Calculated properties

Crystal & Symmetry & System & Functional & Result \\
\hline
TaNbC & P3m1, no. 156 & (11-20) surface plane, 6.2 Å thick film & DFT-PBEsol & surface energy 3.6 J/m2 \\
Sb$_{2}$STe$_{2}$ & C2/m, no. 12 & - & DFT-PBE & lattice constant a 21.46 Å; lattice constant b 4.199 Å; lattice constant c 7.226 Å; density 5.436 g/cm³; mean distance to the nearest neighbour 2.838 Å; β of the conventional cell 95.15 ° \\